Simulation summary

| Formula | Space group | Functional | Remark | Result | observed |
|---|---|---|---|---|---|
| ZrSn₂ | No. 63 | MACE-MPA-0 (machine-learned potential) | - | shear modulus (Hill average) 56.72 GPa; Young's modulus (Hill average) 141.9 GPa; Poisson's ratio (Hill average) 0.251; longitudinal speed of sound in a polycrystal 4.655 km/s; transverse speed of sound in a polycrystal 2.683 km/s; elastic Debye temperature 311.5 K | - |
| ordered Ta₀.₈Nb₀.₂ | No. 166 | MACE-MPA-0 (machine-learned potential) | - | shear modulus (Hill average) 31.66 GPa; Young's modulus (Hill average) 90.01 GPa; elastic constant C11 230.1 GPa; elastic constant C12 167.8 GPa; elastic constant C13 171.7 GPa; elastic constant C33 232.6 GPa | - |
| M'-type lutetium tantalate | - | r²SCAN | - | shear modulus (Hill average) 75.95 GPa; Young's modulus (Hill average) 194.7 GPa; energy relative to the C2/c structure -3.64 meV/atom; Poisson's ratio (Hill average) 0.282; longitudinal speed of sound in a polycrystal 5.071 km/s | - |
| SnSi₅C₆ | No. 156 | PBEsol | - | shear modulus (Hill average) 156.4 GPa; Young's modulus (Hill average) 372.6 GPa; elastic constant C11 429.6 GPa; elastic constant C12 105.2 GPa; elastic constant C13 60.27 GPa | - |
| Zr₂GaSi₂ | No. 15 | PET-OMat-S (machine-learned potential) | - | shear modulus (Hill average) 48.17 GPa; Young's modulus (Hill average) 127.2 GPa; Poisson's ratio (Hill average) 0.320; longitudinal speed of sound in a polycrystal 5.535 km/s; transverse speed of sound in a polycrystal 2.848 km/s; elastic Debye temperature 367.6 K | - |
| MgTaIrZn | No. 216 | SevenNet-0 (machine-learned potential) | - | shear modulus (Hill average) 21.09 GPa; Young's modulus (Hill average) 60.65 GPa; elastic constant C11 195.6 GPa; elastic constant C12 146.2 GPa; elastic constant C44 18.96 GPa; Poisson's ratio (Hill average) 0.438 | - |
| Ca2C4N4Se3S | P1 | PBEsol | - | shear modulus (Hill average) 16.30 GPa; Young's modulus (Hill average) 41.34 GPa; highest zone-centre vibration of the computed cell 2027 cm⁻¹; Poisson's ratio (Hill average) 0.268; longitudinal speed of sound in a polycrystal 4.134 km/s; transverse speed of sound in a polycrystal 2.327 km/s | - |
| KRbTlI₃ | No. 15 | PBEsol | - | shear modulus (Hill average) 5.92 GPa; Young's modulus (Hill average) 15.48 GPa; highest zone-centre vibration of the computed cell 114.2 cm⁻¹; energy of mixing from K2TlI3 and Rb2TlI3 in the Immm structure 0.901 meV/atom; Poisson's ratio (Hill average) 0.307; longitudinal speed of sound in a polycrystal 2.183 km/s | - |
| Cs₂HfCl₄Br₂ | No. 12 | PBEsol | - | shear modulus (Hill average) 5.15 GPa; Young's modulus (Hill average) 13.45 GPa; Poisson's ratio (Hill average) 0.306; longitudinal speed of sound in a polycrystal 2.061 km/s; transverse speed of sound in a polycrystal 1.090 km/s | - |
| InAl3P2SbAs | Cm | PET-OMAD-S (machine-learned potential) | - | shear modulus (Hill average) 32.21 GPa; Young's modulus (Hill average) 83.01 GPa; highest zone-centre vibration of the computed cell 388.2 cm⁻¹; energy of mixing from InAl3P2Sb2 and InAl3P2As2 in the Cmm2 structure 9.221 meV/atom; Poisson's ratio (Hill average) 0.289; Vickers hardness (empirical estimate) 4.863 GPa | - |
| Cu2ZnSiSTe3 | Cm | PBEsol | - | shear modulus (Hill average) 28.33 GPa; Young's modulus (Hill average) 74.20 GPa; Poisson's ratio (Hill average) 0.309; longitudinal speed of sound in a polycrystal 4.287 km/s; transverse speed of sound in a polycrystal 2.252 km/s; elastic Debye temperature 261.4 K | - |
| TiSn₃S₅Se₃ | No. 160 | MACE-MPA-0 (machine-learned potential) | - | shear modulus (Hill average) 19.00 GPa; Young's modulus (Hill average) 47.60 GPa; elastic constant C11 65.69 GPa; elastic constant C12 20.42 GPa; elastic constant C13 13.71 GPa; elastic constant C33 62.10 GPa | - |
| Ba₃RhO₆ | No. 12 | MACE-MPA-0 (machine-learned potential) | not the ground state | shear modulus (Hill average) 20.99 GPa; Young's modulus (Hill average) 57.40 GPa; Poisson's ratio (Hill average) 0.368; longitudinal speed of sound in a polycrystal 4.162 km/s; transverse speed of sound in a polycrystal 1.905 km/s; elastic Debye temperature 246.0 K | - |
| ordered PbSi₀.₅Ge₂.₅ | No. 8 | PET-OMAD-S (machine-learned potential) | - | shear modulus (Hill average) 22.52 GPa; Young's modulus (Hill average) 58.84 GPa; highest zone-centre vibration of the computed cell 341.7 cm⁻¹; energy of mixing from PbSi3 and PbGe3 in the C2/m structure 3.501 meV/atom; Poisson's ratio (Hill average) 0.306; longitudinal speed of sound in a polycrystal 3.575 km/s | - |
| CaPtSiGe2 | I4mm | PET-OMat-S (machine-learned potential) | - | shear modulus (Hill average) 27.64 GPa; Young's modulus (Hill average) 75.17 GPa; elastic constant C11 118.7 GPa; elastic constant C12 69.19 GPa; elastic constant C13 76.19 GPa; elastic constant C33 124.7 GPa | - |
| ordered Ga₀.₅Al₀.₅Bi | No. 122 | PBEsol | - | shear modulus (Hill average) 21.24 GPa; Young's modulus (Hill average) 54.61 GPa; elastic constant C11 62.13 GPa; elastic constant C12 32.44 GPa; elastic constant C13 32.65 GPa; elastic constant C33 61.96 GPa | - |
| Sr2AuN | R-3m | PBEsol | - | shear modulus (Hill average) 25.22 GPa; Young's modulus (Hill average) 64.50 GPa; elastic constant C11 79.40 GPa; elastic constant C12 28.77 GPa; elastic constant C13 32.95 GPa | - |
| HfWN2 | P-6m2 | PET-OMAD-S (machine-learned potential) | - | shear modulus (Hill average) 77.70 GPa; Young's modulus (Hill average) 211.6 GPa; elastic constant C11 366.6 GPa; elastic constant C12 255.1 GPa; elastic constant C13 118.1 GPa; elastic constant C33 587.1 GPa | - |
| CdV₂O₆ (cadmium metavanadate) | No. 38 | PBEsol | - | shear modulus (Hill average) 10.93 GPa; Young's modulus (Hill average) 30.91 GPa; Poisson's ratio (Hill average) 0.414; longitudinal speed of sound in a polycrystal 4.714 km/s; transverse speed of sound in a polycrystal 1.803 km/s | - |
| CsPbAlCl₆ | No. 149 | MACE-MPA-0+D3(BJ) (machine-learned potential) | - | shear modulus (Hill average) 4.23 GPa; Young's modulus (Hill average) 11.75 GPa; elastic constant C11 27.16 GPa; elastic constant C12 21.89 GPa; elastic constant C13 12.56 GPa; elastic constant C33 18.28 GPa | - |
| KInSi2O6 | C2/c | MACE-MPA-0 (machine-learned potential) | - | shear modulus (Hill average) 55.90 GPa; Young's modulus (Hill average) 141.3 GPa; highest zone-centre vibration of the computed cell 981.8 cm⁻¹; Poisson's ratio (Hill average) 0.264; longitudinal speed of sound in a polycrystal 6.633 km/s; transverse speed of sound in a polycrystal 3.755 km/s | - |
| WMnAl | No. 107 | MACE-MPA-0 (machine-learned potential) | - | shear modulus (Hill average) 71.72 GPa; Young's modulus (Hill average) 191.0 GPa; elastic constant C11 291.2 GPa; elastic constant C12 162.5 GPa; elastic constant C13 162.4 GPa; elastic constant C33 194.6 GPa | - |
| SrPd₂GeP | No. 107 | MACE-MPA-0 (machine-learned potential) | - | shear modulus (Hill average) 30.73 GPa; Young's modulus (Hill average) 81.48 GPa; elastic constant C11 126.7 GPa; elastic constant C12 34.16 GPa; elastic constant C13 68.28 GPa; elastic constant C33 110.1 GPa | - |
| MgIrCuAl | No. 216 | MACE-MPA-0 (machine-learned potential) | - | shear modulus (Hill average) 43.45 GPa; Young's modulus (Hill average) 117.7 GPa; elastic constant C11 156.2 GPa; elastic constant C12 124.3 GPa; elastic constant C44 82.62 GPa; Poisson's ratio (Hill average) 0.355 | - |
| Hg2Zn3SSe4 | R3m | Stillinger-Weber (force field) | - | shear modulus (Hill average) 25.71 GPa; Young's modulus (Hill average) 68.07 GPa; elastic constant C11 106.6 GPa; elastic constant C12 48.88 GPa; elastic constant C13 42.63 GPa; elastic constant C33 98.52 GPa | - |
| CsRbLi2Se2 | P4mm | SevenNet-l3i5 (machine-learned potential) | - | shear modulus (Hill average) 11.78 GPa; Young's modulus (Hill average) 29.25 GPa; elastic constant C11 39.79 GPa; elastic constant C12 8.37 GPa; elastic constant C13 12.74 GPa; elastic constant C33 24.82 GPa | - |
| SrAgAsO₄ | No. 63 | MACE-MPA-0 (machine-learned potential) | - | shear modulus (Hill average) 23.01 GPa; Young's modulus (Hill average) 62.34 GPa; Poisson's ratio (Hill average) 0.355; longitudinal speed of sound in a polycrystal 4.523 km/s; transverse speed of sound in a polycrystal 2.147 km/s; elastic Debye temperature 286.0 K | - |
| Sr6Bi3IBr2 | C2/m | PET-OMat-S (machine-learned potential) | - | shear modulus (Hill average) 10.80 GPa; Young's modulus (Hill average) 27.22 GPa; highest zone-centre vibration of the computed cell 127.2 cm⁻¹; energy of mixing from Sr2BiI and Sr2BiBr in the R-3m structure 3.643 meV/atom; Poisson's ratio (Hill average) 0.261; longitudinal speed of sound in a polycrystal 2.591 km/s | - |
| CuAgSiSe3 | P21 | B3LYP | - | shear modulus (Hill average) 21.42 GPa; Young's modulus (Hill average) 55.98 GPa; highest zone-centre vibration of the computed cell 427.7 cm⁻¹; Poisson's ratio (Hill average) 0.307; longitudinal speed of sound in a polycrystal 3.931 km/s; transverse speed of sound in a polycrystal 2.075 km/s | - |
| beta-tungsten monoboride | - | PET-OMAD-S (machine-learned potential) | - | shear modulus (Hill average) 176.6 GPa; Young's modulus (Hill average) 445.8 GPa; Poisson's ratio (Hill average) 0.262; longitudinal speed of sound in a polycrystal 5.907 km/s; transverse speed of sound in a polycrystal 3.353 km/s; elastic Debye temperature 510.2 K | Young's modulus 608 GPa (β, orthorhombic Bf CrB-type); WB (I41/amd): Debye temperature 391 K (calorimetric, low-temperature specific heat) |
| Cs₂AcLaS₄ | No. 10 | PET-MAD-S 1.6 (machine-learned potential) | - | shear modulus (Hill average) 23.95 GPa; Young's modulus (Hill average) 60.06 GPa; Poisson's ratio (Hill average) 0.254; longitudinal speed of sound in a polycrystal 3.924 km/s; transverse speed of sound in a polycrystal 2.253 km/s; elastic Debye temperature 231.3 K | - |
| perovskite MgGeO3 | Pnma | rigid-ion Morse (force field) | - | shear modulus (Hill average) 125.9 GPa; Young's modulus (Hill average) 317.1 GPa; Poisson's ratio (Hill average) 0.259; longitudinal speed of sound in a polycrystal 8.693 km/s; transverse speed of sound in a polycrystal 4.957 km/s; elastic Debye temperature 777.4 K | MgGeO3 (ilmenite structure, R-3): longitudinal speed of sound 7.97 km/s (polycrystal), transverse speed of sound 4.21 km/s (polycrystal) |